Computed values

crystal; space group; theory; mass per unit volume [g/cc]; average nearest-neighbor distance [Å]; cell length a [Å]; unit-cell edge length c [Å]; avg. NN distance at the Se site (3 neighbors) [Å]; measured
NbSe2; P63/mmc, no. 194; PBE+D3(BJ); 6.731; 2.593; 3.426; 12.18; 2.593; density 6.25 g/cm³, a = 3.45 Å (hexagonal)